ωB97X predicts that trigonal As2BaO8Ti in P-3, no. 147 (+4.5% biaxial strain parallel to (0001)) has a calculated band gap of 9.33 eV.
CAM-B3LYP predicts that tetragonal ordered K0.75Rb0.25Cl2F in I4/mmm, no. 139 has a calculated smallest direct gap of 7.438 eV.
BLYP gives trigonal Cl6CsMnY in P-31m, no. 162 a net moment of 0.56 μB per atom.
PET-OMAD-S (machine-learned potential) gives CsRbCd2SbAs in P1 a transverse speed of sound in a polycrystal of 1.489 km/s and an elastic Debye temperature of 154.9 K.